The V(Zn)^{0} defect in tetragonal TaPd9Zn2 in P4/mmm, tetragonal (periodic cell with 48 atoms) was studied in PBEsol, where its density of states within about 0.4 eV of the Fermi level equals 0.763 states/eV per atom. tetragonal RhCu2Al3(110) surface in P4/mmm, tetragonal (10.7 Å thick film) was studied in r2SCAN, where its surface energy equals 1.26 J/m². The (010) surface of Sc2BiSbO8 in Cmmm (6.9 Å film) was studied in r2SCAN, where its computed smallest direct gap equals 1.517 eV. Within r2SCAN-L, the (10-10) surface of Ti5Ta in P-62m (8.7 Å film) (remark: doubtful: it includes the strain energy of another functional's geometry) is found to have a surface energy of 1.95 J/m². Al substituting for Si (4-fold site) in PuPt2Si2 in Cmme (1 in 12) was studied in PBEsol (remark: not the ground state), where its density of states within about 0.4 eV of the Fermi level equals 1.768 states/eV per atom, its spin polarisation near the Fermi level equals 70.60 % and its net spin moment of the cell equals 31.95 μB. tetragonal HfCuSi2 in P4/nmm, tetragonal was studied in LDA, where its density of states within about 0.2 eV of the Fermi level equals 0.394 states/eV per atom. monoclinic KHCl2 in C2/m, monoclinic was studied in DD-r2SCANH, where its computed band gap equals 9.18 eV. The Ar(i)^{0} defect in hexagonal SrPd2In in P63/mmc, hexagonal (32-atom supercell, elemental reference states) was studied in r2SCAN+SOC (remark: doubtful: it includes the strain energy of another functional's geometry), where its formation energy equals 2.34 eV.